DFT results

Task: estimate the PET-OMat-S (machine-learned potential) result for orthorhombic WMoN2 (Pmm2) (remark: without LO-TO splitting).
Answer: highest optical phonon frequency at Γ 587 cm-1

Task: estimate the PET-OMat-S (machine-learned potential) result for cubic Fe (iron) (Fm-3m).
Answer: G_H 99.85 GPa, Hill-averaged Young's modulus 229.1 GPa, elastic modulus C11 168.2 GPa, elastic modulus C12 78.33 GPa, elastic modulus C44 169.0 GPa and polycrystalline Poisson's ratio ν (Hill average) 0.147
When Fe (Im-3m) is measured, the shear modulus is 81.4 GPa (polycrystal, 293 K, soft). When Fe (bcc, Im-3m) is measured, the Young's modulus is 211 GPa. When Fe (α, Im-3m) is measured, the Poisson's ratio is 0.28 (293 K).